DFT results

## ZrHf4S5Se5 in Cm, monoclinic, As substitutional on Se (site 5 of 5), substitution level 1/10
r2SCAN+D3(BJ)-ATM+SOC results
remark: doubtful: it includes the strain energy of another functional's geometry
substitutional energy: 2.4 eV

## Pt2Pd7 in P-31m, neutral Pt vacancy, 27-atom cell
DFT (LDA) results
electronic density of states near the Fermi level (within about 0.4 eV): 1.683 states/eV per atom

## PdTa in P4/mmm, tetragonal, (110) face, 7.9 Å thick film
HISS results
electronic density of states near the Fermi level (within about 0.2 eV): 0.827 states/eV per atom

## Mn2V6Ti in C2/m, monoclinic
DFT-r2SCAN results
heat of formation: -0.1 eV/atom

## MnCo2As2 in P-3m1
DFT-PBEsol results
electronic density of states near the Fermi level (within about 0.4 eV): 0.847 states/eV per atom
spin polarization ratio near the Fermi energy: 8.31 %
largest local spin magnetic moment μ_spin: 2.565 μB

## Ni2Co in P-3m1, trigonal, (0001) face, 18.0 Å thick film
DFT-r2SCAN results
electronic density of states near the Fermi level (within about 0.2 eV): 0.981 states/eV per atom
spin polarization ratio near the Fermi energy: -71.23 %
largest local spin magnetic moment μ_spin: 1.915 μB

## Pd7MgAs2Te2 in I4/mmm, tetragonal, S substitutional on Te, substitution level 1/4
DFT-r2SCAN results
lattice parameter a: 3.909 Å
length of lattice vector c: 29.30 Å
⟨d⟩ from the doped site to its 5 NNs: 2.719 Å
change in cell volume per atom: -1.917 %

## GaNi2AgF8 in Cmmm, orthorhombic
SevenNet-0 (machine-learned potential) results
remark: without LO-TO splitting
highest phonon wavenumber at q = 0 (without LO–TO splitting): 497 cm⁻¹

## NaHS in R3m, rhombohedral, (11-20) face, 6.6 Å thick film
DFT-PBEsol results
calculated Eg: 3.1 eV

## Hf2Pt3Pd3 in P63/mmc
DFT-r2SCAN results
lattice parameter a: 5.637 Å
length of lattice vector c: 9.238 Å

## SnSr2O4 in Pbam, orthorhombic, neutral Sr vacancy, vs. pure elements, 28 atoms/cell
DFT (LDA) results
remark: doubtful: it includes the strain energy of another functional's geometry
formation energy E_f: 9.5 eV

## CrTi3Cu2S8 in R-3m, rhombohedral, Sb substitutional on S (next to 1 Cu and 3 Ti), substitution level 1/16
PBEsol+DMFT results
remark: not the ground state
largest local d moment surviving at long times in the paramagnet: 3.264 μB
largest instantaneous d-electron local moment: 3.475 μB

## ScO2 in C2/m, monoclinic, Lu substitutional on Sc, substitution level 1/8
DFT-HSE06 results
calculated largest energy gap near the Fermi level: 5.323 eV
calculated occupied-unoccupied gap: 5.323 eV

## Sr2CuFeO3S in P4/nmm, (100) surface, 9.6 Å film
DFT-HSE06 results
remark: doubtful
E_vac − E_CBM: 2.6 eV

## W5Mo7 in P2/m, neutral W vacancy (site 4 of 4), 24-atom cell
r2SCAN+SOC results
electronic density of states near the Fermi level (within about 0.4 eV): 0.536 states/eV per atom

## RhNbBaAs2 in I-4m2, tetragonal, (100) face, 10.2 Å thick film
r2SCAN+SOC results
remark: doubtful: it includes the strain energy of another functional's geometry
E_surf: 1.2 J/m^2